Calculated properties

Crystal, Space group, Case, Theory, Calculated direct band gap [eV]
tetragonal Ga6P2As3Sb, P-4m2, "(001) biaxial strain, ε_∥ = +3%, ε_⊥ = 0", B3PW91, 1.155